DFT results

- a-Ga2O3, O atom (bonded to 3 Ga; 3.28 Å from the defect) at an O vacancy holding two H (charge +2; as one H on metal and a hydroxyl; the missing O was bonded to 3 Ga; nearest metals Ga at 1.8 Å, Ga at 1.9 Å, Ga at 2.2 Å, Ga at 2.8 Å and Ga at 2.9 Å): HSE06 on r2SCAN geometries (remark: such values missed their lab check; a learned potential made the glass) ¹⁷O C_Q 6.42 MHz
- amorphous multicomponent oxide with In, Ga and Zn cations in a mole ratio of 3:1:2, O atom (bonded to 2 In and 1 Ga; 3.38 Å from the defect) at interstitial H (charge +1; as a hydroxyl; nearest metals In at 2.6 Å, In at 2.6 Å, In at 2.7 Å, In at 3.1 Å and In at 3.3 Å): r2SCAN (remark: such values missed their lab check; a learned potential made the glass) ¹⁷O C_Q 5.37 MHz, asymmetry parameter η of the electric field gradient tensor 0.12
- amorphous multicomponent oxide with In, Ga and Zn cations in a mole ratio of 1:1:4, O atom (bonded to 1 In and 2 Ga at 1.83 to 2.18 Å), defect-free, melt-quenched sample 4: LAK on r2SCAN geometries (remark: such values missed their lab check; a learned potential made the glass) ¹⁷O C_Q 4.54 MHz
- amorphous InGaZnO4 of low density (5.53 g/cm³), O atom (bonded to 1 In, 2 Ga and 1 Zn at 1.90 to 2.24 Å), defect-free, quenched sample 1: LAK on r2SCAN geometries (remark: such values missed their lab check; a learned potential made the glass) ¹⁷O C_Q 2.16 MHz
- amorphous In-Ga-Zn oxide (In:Ga:Zn = 3:1:1), O atom (bonded to 3 In at 2.11 to 2.17 Å), defect-free, quenched sample 1: r2SCAN (remark: such values missed their lab check; a learned potential made the glass) ¹⁷O C_Q 3.85 MHz, asymmetry parameter η of the electric field gradient tensor 0.28
- amorphous In-Ga-Zn oxide (In:Ga:Zn = 10:1:1), O atom (of a hydroxyl; neighbours In at 2.10 Å (which has 6 O), In at 2.20 Å (6 O), In at 2.27 Å (6 O); H at 1.037 Å; 1.04 Å from the defect) at interstitial H (charge +1; as a hydroxyl; nearest metals In at 2.5 Å, In at 2.6 Å, In at 2.8 Å, In at 2.9 Å and In at 2.9 Å): r2SCAN (remark: such values missed their lab check; a learned potential made the glass; the structure isn't a minimum in HSE06; includes a lasting rearrangement of the glass) ¹⁷O C_Q 4.09 MHz, asymmetry parameter η of the electric field gradient tensor 0.35
- amorphous multicomponent oxide with In, Ga and Zn cations in a mole ratio of 4:1:1, O atom (bonded to 3 In and 1 Zn; 2.91 Å from the defect) at an O vacancy holding one H (charge +1; as H on metal; the missing O was bonded to 2 In and 1 Ga; nearest metals In at 2.0 Å, In at 2.2 Å, Ga at 2.9 Å, In at 3.3 Å and In at 3.9 Å): HSE06 on r2SCAN geometries (remark: such values missed their lab check; a learned potential made the glass; includes a lasting rearrangement of the glass) ¹⁷O C_Q 2.91 MHz
- indium gallium oxide (amorphous, 1 In per 1 Ga), O atom (bonded to 1 In and 2 Ga; 3.64 Å from the defect) at interstitial H (charge +1; as a hydroxyl; nearest metals In at 2.7 Å, In at 2.7 Å, In at 2.7 Å, Ga at 3.0 Å and In at 3.3 Å): r2SCAN (remark: such values missed their lab check; a learned potential made the glass) ¹⁷O C_Q 5.45 MHz, asymmetry parameter η of the electric field gradient tensor 0.65
- indium gallium oxide (amorphous, 3 In per 1 Ga), O atom (bonded to 2 In and 1 Ga; 2.76 Å from the defect) at an O vacancy holding one H (charge +1; as H on metal; the missing O was bonded to 2 In and 2 Ga; nearest metals Ga at 2.0 Å, In at 2.1 Å, Ga at 2.3 Å, In at 2.7 Å and Ga at 3.3 Å): LAK on r2SCAN geometries (remark: such values missed their lab check; a learned potential made the glass) ¹⁷O C_Q 4.52 MHz
- amorphous multicomponent oxide with In, Ga and Zn cations in a mole ratio of 1:3:6, O atom (bonded to 1 In, 1 Ga and 2 Zn; 3.43 Å from the defect) at an O vacancy holding one H (charge +1; as H on metal; the missing O was bonded to 2 Ga and 1 Zn; nearest metals Ga at 1.8 Å, Zn at 2.3 Å, Ga at 2.3 Å, Zn at 3.1 Å and Ga at 3.1 Å): r2SCAN (remark: such values missed their lab check; a learned potential made the glass) ¹⁷O C_Q -2.53 MHz, asymmetry parameter η of the electric field gradient tensor 0.89
- indium zinc oxide (amorphous, 1 In per 2 Zn), O atom (bonded to 2 In and 2 Zn; 3.30 Å from the defect) at interstitial H (charge -1; as H on metal; nearest metals Zn at 1.6 Å, In at 1.9 Å, Zn at 2.7 Å, Zn at 2.8 Å and Zn at 2.8 Å): r2SCAN (remark: such values missed their lab check; a learned potential made the glass; the structure isn't a minimum in HSE06; usually not the lowest form at this charge) ¹⁷O C_Q 2.80 MHz, asymmetry parameter η of the electric field gradient tensor 0.55
- amorphous In-Ga oxide (In:Ga = 1:5), O atom (bonded to 3 Ga; 3.29 Å from the defect) at interstitial H (charge +1; as a hydroxyl; nearest metals Ga at 2.5 Å, Ga at 2.5 Å, Ga at 2.7 Å, Ga at 2.8 Å and Ga at 3.1 Å): r2SCAN (remark: such values missed their lab check; a learned potential made the glass) ¹⁷O C_Q 5.44 MHz, asymmetry parameter η of the electric field gradient tensor 0.18